First-principles data

crystal; symmetry; system; theory; remark; formation energy [eV/atom]; measured
Ca2Pd4SnGeSi2; P4mm; 2 + 2 superlattice; optB88-vdW; doubtful: it includes the strain energy of another functional's geometry; -0.62; -
ceria (CeO2); -; -; DFT-PBEsol; -; -3.50; formation enthalpy = -1091 kJ/mol, or -3.769 eV/atom